* diffusion of the N vacancy along the Σ13 (320)[001] symmetric tilt grain boundary in rock-salt TiN: r²SCAN (remark: not checked against measurements) segregation energy from the same defect in bulk TiN (negative if bound) -0.36 eV